Simulation summary

Calculations on conduction-band electrons in yttrium fluoride (YF3) in P63/m with r²SCAN+SOC yield a thermoelectric power at 600 K and a carrier density of 1e+18 cm⁻³ of -691 uV/K, a thermoelectric power at 600 K and a carrier density of 1e+19 cm⁻³ of -493 uV/K, a thermoelectric power at 600 K and a carrier density of 1e+20 cm⁻³ of -300 uV/K and a thermoelectric power at 600 K and a carrier density of 1e+21 cm⁻³ of -149 uV/K. Calculations on Tm2CuB4O10 in P21/c (at 300 K) with r²SCAN yield a Λ_median of heat-carrying phonons of 74 nm, a median speed of heat-carrying phonons of 3.5 km s⁻¹ and a τ_median of heat-conducting phonons of 23 ps. Calculations on conduction-band electrons in Tb3WB7 in Cmcm with r²SCAN+SOC (remark: The undoped crystal's own electrons and holes change the coefficient by 10 μV/K or more up to 10²¹ per cm³ at 300 K, up to 10²¹ at 600 K and up to 10²¹ at 900 K, and the second set's often at heavier doping and lower temperature too. Those values hang on the overlap, and on giving electrons and holes the same relaxation time. r2SCAN can close a real gap. In the DFT code and without spin-orbit coupling, HSE06 gives these bands no gap) yield a thermoelectric power at 600 K and a carrier density of 1e+18 cm⁻³ of -1 uV/K, a thermoelectric power at 600 K and a carrier density of 1e+19 cm⁻³ of -1 uV/K, a thermoelectric power at 600 K and a carrier density of 1e+20 cm⁻³ of -6 uV/K and a thermoelectric power at 600 K and a carrier density of 1e+21 cm⁻³ of -39 uV/K. Calculations on holes in AuGe2S2 in C2/m with r²SCAN+SOC (remark: The undoped crystal's own electrons and holes change the coefficient by 10 μV/K or more up to 10²¹ per cm³ at 300 K, up to 10²¹ at 600 K and up to 10²¹ at 900 K, and the second set's often at heavier doping and lower temperature too. Those values hang on the overlap, and on giving electrons and holes the same relaxation time. r2SCAN can close a real gap. HSE06 gives these bands no gap) yield a thermoelectric power at 900 K and a carrier density of 1e+18 cm⁻³ of 26 uV/K, a thermoelectric power at 900 K and a carrier density of 1e+19 cm⁻³ of 26 uV/K, a thermoelectric power at 900 K and a carrier density of 1e+20 cm⁻³ of 26 uV/K and a thermoelectric power at 900 K and a carrier density of 1e+21 cm⁻³ of 22 uV/K. Calculations on Ba2NbWN5 in Cmc21 (temperature: 300 K) with r²SCAN yield a phonon frequency below which 50% of the heat is carried for a grain size of 100 nm of 73 cm-1 and a phonon frequency below which 90% of the heat is carried for a grain size of 100 nm of 184 cm-1. Calculations on CaNb2O4 in Pbcm (at 300 K) with r²SCAN yield a force from third-order IFCs as % of that from second-order IFCs at classical thermal displacements of 11, a % of heat-carrying phonon scattering from 4ph processes of 3 and a percentage of lattice thermal conductivity from wave-like tunnelling of 1. With r²SCAN+SOC, we obtain for p-type conduction in TiPtSi in Pnma (remark: The undoped crystal's own electrons and holes change the coefficient by 10 μV/K or more up to 10²¹ per cm³ at 300 K, up to 10²¹ at 600 K and up to 10²¹ at 900 K, and the second set's often at heavier doping and lower temperature too. Those values hang on the overlap, and on giving electrons and holes the same relaxation time. HSE06 gives these bands no gap) a thermoelectric power at 900 K and a carrier density of 1e+18 cm⁻³ of 3 uV/K, a thermoelectric power at 900 K and a carrier density of 1e+19 cm⁻³ of 4 uV/K, a thermoelectric power at 900 K and a carrier density of 1e+20 cm⁻³ of 8 uV/K and a thermoelectric power at 900 K and a carrier density of 1e+21 cm⁻³ of 40 uV/K. With HSE06+SOC, we obtain for p-type conduction in Cu3NbTe3S in R3m a thermoelectric power at 300 K and a carrier density of 1e+18 cm⁻³ of 378 uV/K, a thermoelectric power at 300 K and a carrier density of 1e+19 cm⁻³ of 188 uV/K and a thermoelectric power at 300 K and a carrier density of 1e+20 cm⁻³ of 58 uV/K. With r²SCAN+rVV10, we obtain for KTbGeS4 in P21 (temperature: 600 K) a phonon frequency below which 50% of the heat is carried of 32 cm-1 and a phonon frequency below which 90% of the heat is carried of 100 cm-1. With HSE06+SOC, we obtain for holes in BiF3 in Pnma a maximum S²σ/τ at 300 K of 15 ×10¹⁰ W/(m K² s), a maximum S²σ/τ at 600 K of 34 ×10¹⁰ W/(m K² s) and a maximum S²σ/τ at 900 K of 48 ×10¹⁰ W/(m K² s). Calculations on K2PrCl5 in Pnma with r²SCAN+rVV10 yield a highest phonon frequency ω_max of 263 cm-1, a maximum ω_LO(Γ) of 263 cm-1, a mean phonon frequency of 139 cm-1, a Debye characteristic temperature from the first moment of the phonon spectrum of 267 K, a max. phononic bandgap width of 0 cm-1 and a zero-point vibrational energy of 25.9 meV atom⁻¹. Calculations on NiPdV2O8 in P-3m1 with r²SCAN+U and HSE06 yield a strongest IR peak position of 680 cm-1, an integrated intensity of the strongest infrared absorption band of 12188 km/mol, a sum of IR intensities of 15640 km/mol and a largest ω_LO among the polar modes of 1065 cm-1. With r²SCAN, we obtain for hafnium titanate (HfTiO4) in I41md a calculated E_g^dir (with SOC) of 2.92 eV. Calculations on holes in Li4As2O7 in P-1 with r²SCAN+SOC (remark: The holes are so heavy that they may hop rather than move in bands, which the calculation assumes) yield a thermoelectric power at 300 K and a carrier density of 1e+18 cm⁻³ of 719 uV/K, a thermoelectric power at 300 K and a carrier density of 1e+19 cm⁻³ of 521 uV/K, a thermoelectric power at 300 K and a carrier density of 1e+20 cm⁻³ of 324 uV/K and a thermoelectric power at 300 K and a carrier density of 1e+21 cm⁻³ of 135 uV/K. Calculations on Tm2Cu(SO4)2(TeO3)2 in P-1 (at 300 K) with r²SCAN yield a phonon frequency below which 50% of the heat is carried of 46 cm-1 and a phonon frequency below which 90% of the heat is carried of 219 cm-1. Calculations on conduction-band electrons in Sr2CaMoO6 in P21/c with HSE06+SOC yield a maximum S²σ/τ at 300 K of 14 ×10¹⁰ W/(m K² s), a maximum S²σ/τ at 600 K of 34 ×10¹⁰ W/(m K² s) and a maximum S²σ/τ at 900 K of 44 ×10¹⁰ W/(m K² s).